Calculated properties

non-crystalline Si₃N₄ with 4.3 surface NH₂ and 4.3 surface NH per square nanometer, reaction Mo(cht)(CO)3 → Mo(cht)(CO)2* + CO (Mo(cht)(CO)3 = tricarbonyl(cycloheptatriene)molybdenum) at a full inhibitor layer of acetic acid (bound by AcOH + NH2* → C2H3O2* + NH3; 4.3 per nm²), less one molecule per cell,, 1.16 nm² cell; r2SCAN+rVV10 (remark: not checked against measurements; its edge-sharing tetrahedra may be unusually reactive; one patch of a glass that a learned potential made; the slab has a lower form); ETS − E(separated reactants) 0.81 eV; ETS − EIS, with the adsorbed state as initial state (IS) 1.67 eV; ETS(inhibited) − ETS(uninhibited), each at its best site 0.24 eV; reaction energy from the separated reactants to the adsorbed products 0.67 eV; overall energy change of reaction from isolated reactants to isolated products 0.88 eV
Ir(CH₂CHCH₂)₂* dissociation into Ir(CH₂CHCH₂)* and CH₂CHCH₂* on Ir(211); r2SCAN+rVV10//rev-vdW-DF2 (remark: this method puts whole depositions too far uphill); energy change of the surface reaction, each species adsorbed on its own -0.77 eV
monoclinic HfO2 (space group P21/c), vacancy on O's site, fourfold O site, neutral, averaged over directions; HSE06 (partly with r2SCAN force constants) + T-matrix and Boltzmann transport (remark: the same calculation in r2SCAN missed its lab check; the host's anharmonic force constants fit less well than usual; a lower structure may have been missed; this charge state may not be the stable one); defect concentration for a 10% reduction in lattice thermal conductivity at 300 K 2e+20 cm⁻³
the gas-phase dissociative ionization e⁻ + SiH(NMe2)3 → SiH(NMe2)2⁺ + NMe2 + 2 e⁻; r2SCAN-D4//ωB97X-D3(BJ) (remark: not checked against measurements); thermodynamic threshold energy at 0 K 9.28 eV
acetone adsorbed on hydroxylated α-Al2O3(0001), with 15.3 bridging OH per nm², coverage 0.73 per nm², intact; r2SCAN+rVV10; q_ads (Bader, net) 0.01 e; change in vacuum level on adsorption -0.19 eV
anatase TiO2 with 1 Al for Ti and 1 interstitial H in 16 formula units, lowest arrangement found, stress-free, space group P1, the ideal anatase cell's axes a ≤ b; PBEsol on r2SCAN+rVV10 geometries (remark: this method missed its lab check); ε∞,aa 6.59; high-frequency dielectric constant along b 6.50; high-frequency relative permittivity parallel to the c axis 5.97
a-SiO₂ with a surface OH coverage of 4.1 per nm², bis(ethylcyclopentadienyl)ruthenium adsorbed on a full inhibitor layer of pivalic acid (bound by tBuCOOH + OH* → C5H9O2* + H2O; 2.8 per nm²), less one molecule per cell,, 1.45 nm² cell; transition-state theory on r2SCAN+rVV10 (remark: not checked against measurements; one patch of a glass that a learned potential made; the slab has a lower form; with estimated vibrations); activation energy of non-dissociative desorption at 250 °C (Arrhenius) 0.84 eV; log10 of the prefactor of molecular desorption in s⁻¹ at 250 °C 18.2; common logarithm of k_des in s⁻¹ for the molecularly adsorbed species leaving intact at 150 °C 8.2; common logarithm of k_des in s⁻¹ for the molecularly adsorbed species leaving intact at 250 °C 10.1; common logarithm of k_des in s⁻¹ for the molecularly adsorbed species leaving intact at 350 °C 11.4
dissociation of CH₂CHO into C₂H₃ and O in the gas phase, parent molecule: vinoxy radical; ωB97M-V//ωB97X-D3(BJ) (remark: not checked against measurements); ΔE_diss(0 K) 5.51 eV